Calculated properties

r2SCAN predicts that H interstitial in low-density amorphous InGaZnO4 (5.24 g/cm³) (avg. over O positions bonded to 3 Ga) (remark: a learned potential made the glass; not checked against measurements) has an energy relative to the average O site, charge +1 of 0.63 eV.
r2SCAN predicts that a vanadium-on-Si substitution in alpha-quartz silicon dioxide [P3_221, #154] (charge state +1) has a mean Bader charge per atom for 4 O atoms lying 1.7 Å from the defect center of -1.19 e, a mean Bader charge per atom for 4 Si atoms lying 3.2 Å from the defect center of 3.23 e, a mean Bader charge per atom for 2 O atoms lying 3.5 Å from the defect center of -1.61 e, a mean Bader charge per atom for 4 O atoms lying 3.6 Å from the defect center of -1.62 e and a Bader partial charge q on one oxygen atom lying 4.0 Å from the defect center of -1.61 e.
transition-state theory on r²SCAN+rVV10 gives the etch step (*Si)GeH(OH)2 + HF(g) → *SiH + GeHF(OH)2(g) (HF breaking the last Ge-Si back bond) on Si(111), with one H on each top Si atom (1.15 nm² cell) (remark: this method missed its lab check on barriers) a log10 of the rate per vacant site in s⁻¹ for barrier crossing from the gas phase, 1 Torr and 25 °C of -18.6, a log10 of the rate per vacant site in s⁻¹ for barrier crossing from the gas phase, 1 Torr and 250 °C of -9.6, a log10 of the rate per vacant site in s⁻¹ for barrier crossing from the gas phase, 1 Torr and 600 °C of -4.7, a log10 of the unimolecular rate constant in s⁻¹ at 25 °C, adsorbed state to transition state of -17.0, a log10 of the unimolecular rate constant in s⁻¹ at 250 °C, adsorbed state to transition state of -4.3 and a log10 of the unimolecular rate constant in s⁻¹ at 600 °C, adsorbed state to transition state of 2.6.
harmonic transition-state theory on optB88-vdW//rev-vdW-DF2 gives CH2OH(ads) → CHOH(ads) + H(ads) on the Mo(111) surface (remark: the same calculation in rev-vdW-DF2 missed its lab check on barriers) a log10 kf(200 °C) in s⁻¹ of 7.1, a log10 kf(300 °C) in s⁻¹ of 8.1, a log10 kf(400 °C) in s⁻¹ of 8.9 and a log10 of the site-normalized backward rate constant in s⁻¹ at unit coverages, 300 °C of 6.8.
r²SCAN+rVV10 gives a single Ru adatom on two layers of pseudomorphic Ir on Ru(0001) (remark: not checked against measurements; the program warned about an electronic state; functionals disagree on its spin; the added element's arrangement is assumed) a hopping barrier along the easiest diffusion direction of 0.304 eV.
r²SCAN+rVV10 predicts that a free-standing (011) film of 8 cation layers cut from polar orthorhombic (Pca21) HfO2 (polar axis c, at +3% biaxial strain, with 1 × (OH⁻ added on the positive face and H⁺ added on the negative face) per 39 Å² cell) (remark: not checked against measurements) has a Δd_7,8/d_bulk (cation layers counted from the positive-polarization face) of -13.4 %.